Q: What does r²SCAN give for the (100) surface of LuCoC2 in Amm2 (remark: on (100), next to Co and Lu)?
A: The DFT-r2SCAN energy of side-by-side H2 dissociation products is -0.66 eV.

Q: What does r²SCAN give for the (110) Ga2SiTe surface in I-42d (remark: on (110), next to Ga and Si)?
A: The DFT-r2SCAN energy of side-by-side H2 dissociation products is -1.08 eV.

Q: What does r²SCAN give for the (211) Hf3Si2 surface in P4/mbm (remark: on (211), next to Hf)?
A: The DFT-r2SCAN energy of side-by-side H2 dissociation products is -2.20 eV.

Task: estimate the r²SCAN result for the (0001) surface of Ti2IrGa3 in P63/mmc (remark: on the Ti side of (0001), next to Ir and Ti).
Answer: DFT-r2SCAN energy of side-by-side H2 dissociation products -0.59 eV

Q: What does r²SCAN give for the (001) Sc3Mg4Al surface in Immm (remark: on the ScMg side of (001), next to Mg and Sc)?
A: The DFT-r2SCAN energy of side-by-side H2 dissociation products is -2.32 eV.

Task: estimate the r²SCAN result for the (10-1) TiNb2C2 surface in C2/c (remark: on (10−1), next to Nb and Ti).
Answer: DFT-r2SCAN energy of side-by-side H2 dissociation products -1.72 eV

Task: estimate the r²SCAN result for the (01-12) surface of SrCu2GeS4 in P3221 (remark: on (01−12), next to Cu, S and Sr).
Answer: DFT-r2SCAN energy of side-by-side H2 dissociation products 0.34 eV

Q: What does r²SCAN give for the (111) Sc2GaAs surface in Cmcm (remark: on (111), next to Ga and Sc)?
A: The DFT-r2SCAN energy of side-by-side H2 dissociation products is -0.93 eV.

Task: estimate the r²SCAN result for the (111) A15 Ta3Au surface in Pm-3n (remark: on (111), nearest to Au).
Answer: DFT-r2SCAN energy of side-by-side H2 dissociation products -0.51 eV

Q: What does r²SCAN give for the (103) ZrMoMn surface in Imma (remark: on (103), next to Mn, Mo and Zr)?
A: The DFT-r2SCAN energy of side-by-side H2 dissociation products is -1.14 eV.

Task: estimate the r²SCAN result for the (10-1) surface of Mg5GaSn in C2/m (remark: on (10−1), next to Mg).
Answer: DFT-r2SCAN energy of side-by-side H2 dissociation products -0.27 eV

Task: estimate the r²SCAN result for the (0001) BaPb3O4 surface in P-3m1 (remark: on (0001), next to Ba, O and Pb).
Answer: DFT-r2SCAN energy of side-by-side H2 dissociation products 0.25 eV